ZrTeSe₄ (P2/m), vanadium-on-Zr substitution, 1 in 4 by rev-vdW-DF2 → net μ_spin per cell 0.999 μ_B, maximum site-projected spin moment 1.174 μ_B
SrGa₄O₇ (C2/c), Zn-on-Ga substitution (Zn_{Ga}) (site 1 of 2), 1 in 8 by OFR2 → net μ_spin per cell 1 μ_B, maximum site-projected spin moment 0.377 μ_B
TaTe₄ (tantalum tetratelluride) (P4/mcc), vanadium-on-Ta substitution, 1 in 8 by HSE06 → net μ_spin per cell 2 μ_B, maximum site-projected spin moment 2.245 μ_B
Ba₅Nb₄O₁₅ (P3̄m1), In-on-Nb substitution (In_{Nb}) (3-fold site), 1 in 4 by TASK → net μ_spin per cell 2 μ_B, maximum site-projected spin moment 0.610 μ_B
Mg₂Si (dimagnesium silicide) (Fm3̄m), Se-on-Si substitution (Se_{Si}), 1 in 16 by vdW-DF (remark: doubtful) → net μ_spin per cell 0.136 μ_B, maximum site-projected spin moment 0.007 μ_B
KNaTiF6 (P312), neutral Cu interstitial, 27-atom cell by PBEsol → net μ_spin per cell 1 μ_B, maximum site-projected spin moment 0.333 μ_B
GeS2 (Pc), B substituting for Ge (site 5 of 6), 1 in 12 by PBEsol → net μ_spin per cell 1 μ_B, maximum site-projected spin moment 0.154 μ_B
Al₇PAs₆ (R3m), neutral As vacancy (V_{As}) (site 4 of 6), 42-atom cell by LDA (remark: doubtful: the moment doesn't fit the electron count, so bands are partly filled on this k-mesh) → net μ_spin per cell 0.749 μ_B, maximum site-projected spin moment 0.242 μ_B
KCNS (Pbcm), neutral K vacancy (V_{K}), 32-atom cell by PBEsol (remark: doubtful: the moment doesn't fit the electron count, so bands are partly filled on this k-mesh) → net μ_spin per cell 0.557 μ_B, maximum site-projected spin moment 0.038 μ_B
X1-lanthanum monosilicate, Nb-on-Si substitution (Nb_{Si}), 1 in 4 by r2SCAN+rVV10 → net μ_spin per cell 1 μ_B, maximum site-projected spin moment 0.307 μ_B
RaCdSbF (P4/nmm), neutral F vacancy (V_{F}), 32-atom cell by r2SCAN (remark: doubtful) → net μ_spin per cell 0.500 μ_B, maximum site-projected spin moment 0.012 μ_B
Li14P2N6O3 (P-3), neutral N vacancy, 25-atom cell by r2SCAN → net μ_spin per cell 1 μ_B, maximum site-projected spin moment 0.066 μ_B
TlSe-type In₀.₅Ga₀.₅Te, Fe-on-Ga substitution (Fe_{Ga}), 1 in 8 by PBEsol (remark: doubtful: the moment doesn't fit the electron count, so bands are partly filled on this k-mesh) → net μ_spin per cell 4.186 μ_B, maximum site-projected spin moment 3.139 μ_B
Rb₂Zn₃O₄ (C2/c), neutral Zn vacancy (V_{Zn}) (site 2 of 2), 36-atom cell by r2SCAN+D3(BJ) → net μ_spin per cell 2 μ_B, maximum site-projected spin moment 0.363 μ_B
zinc-blende mercury(II) telluride, Zr-on-Hg substitution (Zr_{Hg}), 1 in 16 by r2SCAN+D3(BJ)-ATM (remark: doubtful: the moment doesn't fit the electron count, so bands are partly filled on this k-mesh) → net μ_spin per cell 1.75 μ_B, maximum site-projected spin moment 0.929 μ_B
TiVO₃ (R3̄), Co-on-Ti substitution (Co_{Ti}), 1 in 8 by N12 (remark: doubtful: the moment doesn't fit the electron count, so bands are partly filled on this k-mesh) → net μ_spin per cell 2.316 μ_B, maximum site-projected spin moment 1.879 μ_B
RhPt2Zn (I4/mmm), neutral Pt vacancy, 32-atom cell by PBEsol (remark: doubtful) → net μ_spin per cell 0.000 μ_B
L12 MnNi3 (Pm-3m), Nb substituting for Ni, 1 in 24 by r2SCAN (remark: doubtful) → net μ_spin per cell 42.94 μ_B
ordered In₀.₂₅Al₀.₇₅Te (P6₃mc), Si-on-Al substitution (Si_{Al}) (site 2 of 3), 1 in 18 by MS1 (remark: doubtful: the moment doesn't fit the electron count, so bands are partly filled on this k-mesh) → net μ_spin per cell 0.591 μ_B, maximum site-projected spin moment 0.020 μ_B
K₄CdCl₆ (tetrapotassium cadmium hexachloride) (R3̄c), neutral K vacancy (V_{K}) (6-fold site), 44-atom cell by LDA → net μ_spin per cell 0.946 μ_B, maximum site-projected spin moment 0.061 μ_B
BaYF₅ (P4/mmm), Gd-on-Y substitution (Gd_{Y}), 1 in 4 by TASK → net μ_spin per cell 7 μ_B, maximum site-projected spin moment 6.754 μ_B
ordered In₀.₅Ga₀.₅Se (P6̄m2), neutral In vacancy (V_{In}) (next to 1 In and 3 Se), 48-atom cell by r2SCAN+D3(BJ) (remark: doubtful) → net μ_spin per cell 0.333 μ_B, maximum site-projected spin moment 0.023 μ_B
CaSc₂SiN₄ (Cmcm), neutral Sc vacancy (V_{Sc}), 48-atom cell by optB86b-vdW (remark: doubtful: the moment doesn't fit the electron count, so bands are partly filled on this k-mesh) → net μ_spin per cell 2.286 μ_B, maximum site-projected spin moment 0.374 μ_B
ordered ZnS₀.₆₂₅Se₀.₂₅Te₀.₁₂₅ (P3m1), neutral Te-on-Zn antisite defect (Te_{Zn}) (site 5 of 8), 48-atom cell by LDA → net μ_spin per cell 0.000 μ_B, maximum site-projected spin moment 0.000 μ_B